Computed values

Mg4PdTl [I422, no. 97] / r2SCAN meta-GGA / volume 21.1 Å³ per atom
AsMg2P3 [C2, no. 5] / SCAN+rVV10 / volume 21.8 Å³ per atom
WMoPd4 [P4/mmm] / DFT (PBEsol) / volume 14.7 Å³ per atom
Au4HfZn3 [P4/mmm, no. 123] / r2SCAN meta-GGA / volume 16.7 Å³ per atom
BInN4Sc2 [Pm, no. 6] / SevenNet-l3i5 (machine-learned potential) / volume 12.5 Å³ per atom
Ag3InSr2 [Cm, no. 8], under 1 GPa pressure / HSEsol+SOC / volume 25.5 Å³ per atom
Pt5Rh [P-62m] / r2SCAN meta-GGA / volume 15.1 Å³ per atom
NbW3 [P4/mmm] / WC / volume 16.2 Å³ per atom
Cu2ZnSiSSe3 [Cm], +1.6% biaxial strain in the (001) plane / r²SCAN-L / volume 20.8 Å³ per atom
Bi2ClInS4 [C2/m, no. 12] / WC / volume 23.1 Å³ per atom
Be2CdZn2S5 [R3m], +1% biaxial strain in the (11-20) plane / DFT (PBEsol) / volume 18.3 Å³ per atom
Co2PdSc3 [P4/mmm, no. 123] / PET-OMat-S (machine-learned potential) / volume 16.2 Å³ per atom
Cd3Mg3Se5Te [P3m1, no. 156] / HSE06 hybrid DFT / volume 28.8 Å³ per atom
AsCaMgSbSr [Cmc2_1, no. 36] / MS1 / volume 30.1 Å³ per atom
Br6Cu2Sn [R-3, no. 148], under 4 GPa pressure / rVV10 / volume 24.5 Å³ per atom
Sc2Li [P21/m] / r2SCAN meta-GGA / volume 22.6 Å³ per atom